r2SCAN+SOC gives Sc5Sb4Se(100) surface [Immm, no. 71] (8.1 Å thick film) (remark: doubtful: it includes the strain energy of another functional's geometry) an E_surf of 1.06 J m⁻².
PET-OMAD-S (machine-learned potential) gives the (101) surface of YScAs [P4/nmm] (14.4 Å film) an E_surf of 1.34 J m⁻².
PET-OMAD-S (machine-learned potential) gives Ti4RuAlN2(11-20) surface [P-6m2, no. 187] (5.9 Å thick film) an E_surf of 2.49 J m⁻².
HSE gives the (010) surface of SrSbO2Cl [P21/m] (12.5 Å film) an E_surf of 0.39 J m⁻².
optB88-vdW gives Hf8Al(001) surface [I4/mmm, no. 139] (4.3 Å thick film) (remark: doubtful: it includes the strain energy of another functional's geometry) an E_surf of 1.76 J m⁻².
r2SCAN+SOC gives PdAg4Sn(010) surface [C2/m, no. 12] (6.4 Å thick film) (remark: doubtful: it includes the strain energy of another functional's geometry) an E_surf of 0.94 J m⁻².
GGA-PBEsol predicts that Ba6Pt2Au(10-10) surface [P-31m, no. 162] (20.5 Å thick film) has an E_surf of 0.57 J m⁻².
PET-OMat-S (machine-learned potential) gives Ni6Zn2C(111) surface [Fm-3m, no. 225] (4.2 Å thick film) an E_surf of 1.74 J m⁻².
r2SCAN+rVV10 predicts that BeZn2Te3(100) surface [Imm2, no. 44] (10.4 Å thick film) (remark: doubtful: it includes the strain energy of another functional's geometry) has an E_surf of 0.46 J m⁻².
GGA-PBEsol predicts that Co6GaAl5(010) surface [Cmmm, no. 65] (18.0 Å thick film) has an E_surf of 2.36 J m⁻².
PET-MAD-S 1.6 (machine-learned potential) gives ordered Hg0.8Zn0.2Se0.4Te0.6(11-20) surface [R3m, no. 160] (4.4 Å thick film) an E_surf of 0.14 J m⁻².
GGA-PBEsol gives Ru2Ir(10-10) surface [P-3m1, no. 164] (7.0 Å thick film) an E_surf of 3.22 J m⁻².
HSE03 predicts that V8Mo4Cr(100) surface [C2/m, no. 12] (8.5 Å thick film) (remark: doubtful: it includes the strain energy of another functional's geometry) has an E_surf of 3.17 J m⁻².
HSE predicts that Ba3SiCl2(100) surface [Immm, no. 71] (9.4 Å thick film) (remark: doubtful: it includes the strain energy of another functional's geometry) has an E_surf of 0.52 J m⁻².
r²SCAN predicts that Au5Ag2Al(100) surface [Pbam, no. 55] (8.4 Å thick film) (remark: doubtful: it includes the strain energy of another functional's geometry) has an E_surf of 0.98 J m⁻².
HSE gives Sc4Ni5Zn(110) surface [P4/mmm, no. 123] (4.4 Å thick film) (remark: doubtful: it includes the strain energy of another functional's geometry) an E_surf of 1.27 J m⁻².
r²SCAN predicts that WRuB4(11-20) surface [P-6m2, no. 187] (8.7 Å thick film) has an E_surf of 3.18 J m⁻².
EAM (force field) predicts that Ta3Mo(001) surface [Pmma, no. 51] (9.2 Å thick film) has an E_surf of 2.05 J m⁻².
PET-MAD-S 1.6 (machine-learned potential) gives the (100) surface of IrZn8 [I4/mmm] (12.2 Å film) an E_surf of 0.97 J m⁻².
BEEF-vdW predicts that ordered Cd0.75Zn0.25S(11-20) surface [R3m, no. 160] (8.1 Å thick film) (remark: doubtful: it includes the strain energy of another functional's geometry) has an E_surf of 0.38 J m⁻².
HSE12s gives Pt4Pd3Sb(100) surface [I4/mmm, no. 139] (7.9 Å thick film) (remark: doubtful: it includes the strain energy of another functional's geometry) an E_surf of 1.52 J m⁻².
r²SCAN predicts that HfNi8(110) surface [I4/mmm, no. 139] (10.7 Å thick film) (remark: doubtful: it includes the strain energy of another functional's geometry) has an E_surf of 2.45 J m⁻².
HSE predicts that the (110) surface of Hf2NiAg3 [P4mm] (4.8 Å film) (remark: doubtful: it includes the strain energy of another functional's geometry) has an E_surf of 1.42 J m⁻².
HSE03 gives a (010)-oriented surface of NaO3 (sodium ozonide) [Imm2, no. 44] (10.8 Å thick film) (remark: doubtful: it includes the strain energy of another functional's geometry) an E_surf of 0.53 J m⁻².
GGA-PBEsol gives In3GaAl2N6(100) surface [C2, no. 5] (14.9 Å thick film) an E_surf of 1.84 J m⁻².
vdW-DF3-opt2 gives the (100) surface of TiTa2W2Mo4 [C2/m] (12.8 Å film) (remark: doubtful: it includes the strain energy of another functional's geometry) an E_surf of 3.44 J m⁻².
PET-MAD-S 1.6+D3(BJ) (machine-learned potential) predicts that the (110) surface of CsTiSeS2 [P-1] (10.3 Å film) has an E_surf of 0.75 J m⁻².
PET-OMat-S (machine-learned potential) gives Pb4SnS5(110) surface [I4/m, no. 87] (6.6 Å thick film) an E_surf of 0.26 J m⁻².
GGA-PBEsol predicts that ordered Hg0.75Zn0.25Se0.5Te0.5(11-20) surface [R3m, no. 160] (8.8 Å thick film) has an E_surf of 0.12 J m⁻².
GGA-PBEsol predicts that SrIrZnSn(11-20) surface [R3m, no. 160] (4.4 Å thick film) has an E_surf of 0.95 J m⁻².
SevenNet-0 (machine-learned potential) predicts that ScIrAl2(001) surface [Cmcm, no. 63] (10.5 Å thick film) has an E_surf of 1.28 J m⁻².
r²SCAN gives BaIrCu(100) surface [C2/m, no. 12] (15.9 Å thick film) an E_surf of 0.61 J m⁻².